DFT results

compound  space group  case  theory  remark  result
glassy InGaZnO4  -  Zn atom (neighbours O at 1.98, 2.00 and 2.01 Å; H at 1.65 Å; nearest metal Zn at 2.66 Å; 1.65 Å from the defect) at an O vacancy holding one H (charge +1; as H on metal; the missing O was bonded to 1 Ga and 3 Zn; nearest metals Zn at 1.8 Å, Zn at 1.9 Å, Zn at 2.6 Å, Ga at 3.0 Å and In at 3.4 Å)  r2SCAN ΔSCF  not checked against measurements; a learned potential made the glass; without the cell's charged background, about 0.2 eV higher per unit of positive charge  core-level Zn 2p binding-energy shift (relative to its element's mean in the defect-free film) 0.41 eV
step in which adsorbed CH2C(C)O and adsorbed O react to give adsorbed CHC(C)O and adsorbed OH on Mo(321)  -  -  rev-vdW-DF2  this method missed its lab check  activation barrier from the separately adsorbed reactants 1.29 eV
gaseous GaC5H15N2 in the saturated vapor over solid Ga2(NMe2)4(Me)2  -  molecular crystal, SG P21/c, 4 f.u./primitive cell, disordered structure treated as ordered  r2SCAN-D4//rev-vdW-DF2  the same calculation in rev-vdW-DF2 missed its lab check on differences between like compounds; melting and decomposition are ignored; this method overstates metal-organics' vapor pressures, on average over tenfold  mole fraction (at the temperature where the vapor pressure is 1 Torr) 8.9e-07
amorphous Si46N32C26H28 (SiCN:H, [H] = 21 at.%)  -  one H2O molecule, one cell's permeation bottleneck, inside a 11 Si/5 C/6 N ring, center 1.71 Å from the nearest original glass atom position, tightest contact 1.60 Å from H to H  r2SCAN+rVV10  not checked against measurements; the glass is a bond-switching model; for the intact gas, which may also react with the glass  barrier to permeation (highest point of the easiest path through the glass, relative to the free gas) -0.04 eV; barrier to diffusion (highest point of the easiest path through the glass, relative to the lowest site) 1.21 eV; zero-point correction to the barrier to permeation 0.09 eV
SiH3 on Ru(10-11)  -  -  RPBE//rev-vdW-DF2  the same calculation in rev-vdW-DF2 missed its lab check; some starts fell apart, so it may be short-lived  formation energy (against SiH4(g) and H2(g)) -1.98 eV
Si-terminated IrSi(011) slab (axes b < a < c) carrying adsorbed Si3H8  -  -  r2SCAN+rVV10//rev-vdW-DF2  the same calculation in rev-vdW-DF2 missed its lab check; some starts fell apart, so it may be short-lived  adsorption energy (negative if bound) -0.70 eV; formation energy (against SiH4(g) and H2(g)) -0.51 eV
isolated Sc⁰–Ag⁰ atom pair  -  most stable electronic state found, E = 0 for the dissociated atoms  scalar-relativistic Hartree-Fock  not checked against measurements  interaction energy (1.2 Å apart) 56.33 eV; interaction energy (1.3 Å apart) 38.26 eV; interaction energy (1.4 Å apart) 26.00 eV; interaction energy (1.5 Å apart) 17.79 eV; interaction energy (1.6 Å apart) 12.31 eV; interaction energy (1.8 Å apart) 6.024 eV
clean NiAl(110) surface  -  C atom (bonded to 2 O, and to Ni of the surface) of intact adsorbed CO2, adsorbed at an areal density of 1.08/nm²  PBEsol ΔSCF on r2SCAN+rVV10 geometries  its lab check passed, but had no case like this; at best metastable, as a reacted form is lower  core-level C 1s binding energy (from the Fermi level, calibrated to one measured line) 286.75 eV
one additional Cl atom incorporated in an amorphous Ti37Al27C36 matrix  -  in one cell, at the most stable site, with nearby atoms Al 2.34, Ti 2.58, Al 2.62, Al 2.69 Å away, without zero-point energy  PBEsol on rescaled r2SCAN geometries  not checked against measurements; a site's energy may be too low, if the glass itself settled; a most stable site has a host atom moved to another place, and a lower one may have been missed; a learned potential made the glass  solution energy at the most stable site (per atom, from Cl2 gas) -0.60 eV
the aqueous cleavage of the Si-Si bond of Si(SiH3)2(OH)-SiH3 (a cluster model of silicon) by HF2⁻  -  3 further explicit waters, etchant at 1 mol/L, associative path  r2SCAN-D4/SMD//B3LYP-D4  this method missed its lab check; rough, as its top isn't a saddle  Gibbs energy barrier at 25 °C (largest rise from the reactants or any minimum reached first) 75.0 kJ/mol; log10 of the Eyring rate per bond in s⁻¹ (25 °C, 1 mol/L of etchant) -0.3
organosilicate glass (SiCOH) with one methyl group to each Si (modelled as Si22C22O33H66)  -  reaction Si-O + NH3 → Si-NH2 + H-O of one molecule with one Si-O bond, at one 1.65 Å bond picked for a low transition state and for a low product, with the attacked Si bonded to 3 O and 1 C, and the leaving O to 2 Si at an angle of 128° to the bond  r2SCAN+rVV10  barely checked against measurements; the glass is a bond-switching model; probably about 0.2 eV too low, to judge by coupled cluster on molecules  transition-state energy (relative to the free gas and the empty glass) 0.93 eV; activation barrier (from the molecule's lowest state beside the bond) 1.20 eV
the reaction Al(CH3)2* → Al(CH3)* + CH3* on Al-terminated RuAl(100)  -  -  RPBE//rev-vdW-DF2  this method puts whole depositions too far uphill  reaction energy (each species adsorbed separately) 0.27 eV
amorphous Ta2O5 with 4.7 OH per 100 Å² of surface  -  reaction Mo(PhEt)2 → Mo(PhEt)* + PhEt (Mo(PhEt)2 = bis(ethylbenzene)molybdenum), surface cell area 1.27 nm²  r2SCAN+rVV10  not checked against measurements; one patch of a glass that a learned potential made; the slab has a lower form  reaction energy (from the separated reactants to the separated products) 0.17 eV
monoclinic HfO2  P21/c  Re on Hf's site, net spin 1 μB at charge +2 and 2 μB at charge +1  r2SCAN meta-GGA  the host also self-traps holes; such barriers missed their lab check, and real ones can be far lower  classical capture barrier from the configuration-coordinate curves (hole capture at charge +1) 0.07 eV; Marcus capture barrier (hole capture at charge +1) 0.05 eV
dehydrated amorphous SiO2 with strained, exposed Si sites and 1.4 free OH/nm²  -  S atom (bonded to H and C, and to Si of the surface) of intact adsorbed PhSH, adsorbed at an areal density of 0.69/nm²  r2SCAN on r2SCAN+rVV10 geometries  one small patch, and a learned potential made the glass; the surface is metastable, as it has a lower form  Bader charge of S (ground state) -0.06 e; Bader charge of S (with the core hole, counting its charge) -0.12 e; adsorbate's gain of Bader electrons with the core hole (which overstates the charge transfer) 0.18
L12 scandium trialuminide  -  Cr incorporated on the Sc sublattice  GGA-PBEsol  not checked against measurements  relaxation volume -8.5 Å³; local moment on the solute 2.4 μB; change in the total moment from the defect 2.5 μB; slope of the formation energy with tensile biaxial strain in the (001) plane 77 meV/%; slope of the formation energy with tensile strain under uniaxial stress along [100] 31 meV/%